With r2SCAN on HSE06 geometries, we obtain for the B-H pair (B_C–Hᵢ) in 3C-silicon carbide (3C polytype, charge +1, spin 1/2, about C2v symmetry, nucleus: Si with 4 C at 1.88 to 1.90 Å, 4.78 Å from the atom with the most spin, mean of 2 alike) (remark: probably depends on the cell's size; the isotropic part lacks core polarization) an isotropic ²⁹Si hyperfine coupling a of 3.50 MHz and an axial ²⁹Si hyperfine coupling b (A∥ = a + 2b) of -1.94 MHz. With r2SCAN on HSE06 geometries, we obtain for Au on Si's site next to interstitial Mn in diamond cubic Si (Fd-3m) (charge -1, spin 5/2, about C3v symmetry, nucleus: Si with 3 Si at 2.32 Å and 1 Au at 2.33 Å, 4.84 Å from the atom with the most spin) (remark: sensitive to the k-mesh; the isotropic part lacks core polarization) an isotropic ²⁹Si hyperfine coupling a of 4.07 MHz and an axial ²⁹Si hyperfine coupling b (A∥ = a + 2b) of 0.03 MHz.